Formula & Method & Remark & Migration barrier of the Co interstitial or interstitialcy (along [1-20]) [eV] \\
\hline
diffusion of cobalt along the Σ5 (210)[001] symmetrical tilt grain boundary in body-centered cubic niobium & DFT-PBEsol & the same calculation in r2SCAN missed its lab check; may depend on the cell's width & 2.53 \\